GaN [P63/mmc, #194] by DFT-PBEsol => mass density 7.220 g cm⁻³, average nearest-neighbour interatomic distance 2.128 Å, length of lattice vector a 2.970 Å, lattice constant c 5.043 Å, minimum distance from Ga to any other atom 2.128 Å; vs experiment: GaN (hexagonal, P63mc): density = 6.07 g/cm³
CuInSn [I4mm, #107] by DFT (LDA) (remark: doubtful) => average Fermi velocity 10.01 10⁵ m/s
Sc2Ge2Te5 [P-3m1, #164], under biaxial strain of -0.8% in the (10-10) plane by DFT-HSE06 => calculated electronic band gap 0.96 eV
SnGe6Pb [Pm, #6], under biaxial strain of +2% in the (100) plane by MACE-MPA-0 (machine-learned potential) => strain energy per atom 6.460 meV per atom, mean in-plane stress σ∥ (positive = tensile) 1.845 GPa